[r²SCAN+rVV10//rev-vdW-DF2] cyclo[CCHCHCHCH](ads) → CHCHCHCCH(ads) on Ru(101̄1) (remark: the same calculation in rev-vdW-DF2 missed its lab check): activation energy from the adsorbed reactant = 0.48 eV
[r²SCAN+rVV10//rev-vdW-DF2] MoO₂Br₂* → MoO₂Br* + Br* on Mo(110) precovered with 7.1 NH/nm², simulation cell of 1.12 nm² in the surface plane (remark: the same calculation in rev-vdW-DF2 missed its lab check on clean surfaces' barriers; the layer rearranges into a higher form than its reference, and a lower one may exist; the layer has a lower arrangement that the search missed; the search may have missed a lower arrangement of the layer): activation energy from the adsorbed reactant = 0.58 eV
[RPBE//rev-vdW-DF2] reaction Mo(N(CH3)2)4(NH2)* → Mo(N(CH3)2)3(NH2)* + N(CH3)2* on Mo/N-terminated β-Mo2N(001): activation energy from the adsorbed reactant = 0.02 eV
[optB88-vdW//rev-vdW-DF2] reaction RhCp(CO)2* → Rh(CO)2* + (Cp)* on Rh(111) precovered with 1.9 (Cp) per nm², simulation cell of 1.57 nm² in the surface plane (remark: the same calculation in rev-vdW-DF2 missed its lab check on clean surfaces' barriers; DFT didn't follow the whole path): activation energy from the adsorbed reactant = 1.05 eV, E_a,app (from the gas-phase reactant) = -2.18 eV
[RPBE//rev-vdW-DF2] reaction Ir(MeCp)(cod)* → Ir(cod)* + (MeCp)* on Ir(211), cod: 1,5-cyclooctadiene: activation energy from the adsorbed reactant = 0.30 eV, E_a,app (from the gas-phase reactant) = -0.83 eV
[RPBE//rev-vdW-DF2] the reaction (CH3)3CNH* → (CH3)3CN* + H* on Si-terminated tetragonal MoSi2(112): activation energy from the adsorbed reactant = 1.88 eV
[rev-vdW-DF2] the reaction Ru(dmbd)* → Ru* + dmbd* on Ru/Si-terminated CsCl-type RuSi(110), dmbd: 2,3-dimethylbutadiene (remark: this method missed its lab check; the barrier may be too low, as DFT didn't follow the whole path; DFT didn't follow the whole path; the saddle is mainly another motion than the bond's breaking): activation energy from the adsorbed reactant = 1.98 eV
[optB88-vdW//rev-vdW-DF2] elementary step PF* → F* + P* on the Si-terminated (011) facet of IrSi (indexed in the cell with b < a < c) (remark: the same calculation in rev-vdW-DF2 missed its lab check): activation energy from the adsorbed reactant = 0.13 eV